{"formula": "Ge4TeS3Se4", "case": "2D sheet", "xc": "SevenNet-l3i5 (machine-learned potential)", "ΔE_mix vs. isostructural 2D GeSSe and 2D GeTeSe [meV per atom]": -6.293}
{"formula": "Ge4Te3SSe4", "case": "2D sheet", "xc": "SevenNet-l3i5 (machine-learned potential)", "remark": "doubtful: the cell and its end members may not have kept one structure", "ΔE_mix vs. isostructural 2D GeSSe and 2D GeTeSe [meV per atom]": -5.183}